First-principles data

According to r²SCAN, B substituting for Si at the coincidence interface of tetragonal MoSi2(110) with N-terminated TiN(111) (one solute atom per 0.71 nm², matched at 4:9 surface cells, rotated by 0.1°, TiN strained by 0.9% and 0.6%) (remark: this method missed its lab check; an idealized interface, with no sites tried inside the TiN; the fracture surfaces are metastable) has a Rice-Wang embrittlement energy per solute atom, signed negative for embrittlers and positive for cohesion enhancers, solute ending up on the TiN fracture surface of -1.16 eV and a shift in the work of separation per unit interface area due to segregation, for cleavage leaving the solute on TiN of -0.26 J/m².

According to r²SCAN, Mo on the Ni site at the coincidence interface between NiAl(110) and O-terminated α-quartz SiO2(0001) (1.74 nm² of interface per solute atom, surface cell ratio 15:8, relative rotation 30°, residual SiO2 strain 2.9% / 0.8%) (remark: this method missed its lab check; an idealized interface, with no sites tried inside the SiO2; the partner has distorted; the conductor would break within itself first; the fracture surfaces are metastable; the bare oxygen-rich face may have a lower form) has a Rice-Wang embrittlement energy per solute atom, signed negative for embrittlers and positive for cohesion enhancers, solute ending up on the NiAl fracture surface of 0.12 eV and a shift in the work of separation per unit interface area due to segregation, for cleavage leaving the solute on NiAl of 0.01 J/m².

According to RPBE, Ru substituting for Al at the coincidence interface of Al-terminated θ-CuAl2(001) with Ti(0001) (one solute atom per 1.08 nm², matched at 3:15 surface cells, rotated by 15°, Ti strained by 0.1% and -3.6%) (remark: the same calculation in r2SCAN missed its lab check; an idealized interface, with no sites tried inside the Ti; the partner has distorted; the interface was relaxed in a higher electronic state; the conductor would break within itself first; the fracture surfaces are metastable) has an effect of solute on work of separation, per solute atom, Rice-Wang (positive = cohesion-enhancing, negative = embrittling), Ti-side fracture surface carrying the solute of 0.83 eV.

At the RPBE level, Ge substituting for Ru at the Σ3 (111)[1-10] symmetric tilt grain boundary in CsCl-type RuAl (one solute atom per 0.62 nm²) (remark: not checked against measurements; may depend strongly on the coverage; the fracture surfaces are metastable) shows a Rice-Wang change in work of separation per solute atom, solute at its most stable site on either fracture surface (negative if embrittling) of -2.42 eV.

According to r²SCAN, fcc Rh Σ7 (321)[-111] symmetrical tilt boundary containing Ag (one impurity atom per 0.81 nm²) (remark: only its sign was checked against measurements; the host has moments that may be an artifact) has a Rice-Wang change in cleavage work per impurity atom (negative when embrittling), impurity left in place on cleavage of -0.79 eV and a ΔW_sep (solute at its as-cleaved surface site) of -0.16 J/m².

According to GGA-PBEsol, Ta at the coincidence interface of Rh(111) with Ta-terminated WC-type TaN(0001) (one solute atom per 1.00 nm², matched at 16:13 surface cells, rotated by 13.9°, TaN strained by 1.5% and 1.5%) (remark: the same calculation in r2SCAN missed its lab check; an idealized interface, with no sites tried inside the TaN; the conductor would break within itself first) has a Rice-Wang embrittlement energy per solute atom, signed negative for embrittlers and positive for cohesion enhancers, solute ending up on the TaN fracture surface of 3.50 eV.

At the RPBE level, Al substituting for Si at the coincidence interface of tetragonal MoSi2(110) with Ti(0001) (one solute atom per 0.71 nm², matched at 4:9 surface cells, rotated by 0.1°, Ti strained by 2.8% and 2.5%) (remark: the same calculation in r2SCAN missed its lab check; an idealized interface, with no sites tried inside the Ti; a lower structure may exist; the conductor would break within itself first) shows a Rice-Wang embrittlement energy per solute atom, signed negative for embrittlers and positive for cohesion enhancers, solute ending up on the MoSi2 fracture surface of -0.47 eV.

According to GGA-PBEsol, Si-site Mn at the Σ11 symmetric tilt grain boundary with (113) boundary plane and [1-10] tilt axis in fluorite NiSi2 (one impurity atom per 0.72 nm²) (remark: not checked against measurements; the cut leaves faces that lie above the crystal's plain ones) has a Rice-Wang change in work of separation per solute atom, solute at its most stable site on either fracture surface (negative if embrittling) of 0.91 eV.